Q: What does DFT (PBE) give for the (11-20) surface of Hg2PBr (R3m, #160) (8.7 Å thick layer)?
A: The surface energy per unit area is 0.01 J m⁻².

Q: What does DFT (PBE) give for the (001) surface of PtCo2Si6 (Immm) (11.5 Å film)?
A: The density of states within about 0.2 eV of the Fermi energy is 0.465 states/eV per atom.

Q: What does DFT (PBEsol) give for a neutral Te monovacancy (VTe) (site 1 of 3) in ordered ZnSe0.5Te0.5 (P3m1, #156) (36-atom supercell, elemental reference states) (remark: doubtful: it includes the strain energy of another functional's geometry)?
A: The formation enthalpy is 3.25 eV.

Q: What does rSCAN give for YInAsBr3 (Pmmm, #47)?
A: The density of states within about 0.4 eV of the Fermi energy is 0.366 states/eV per atom.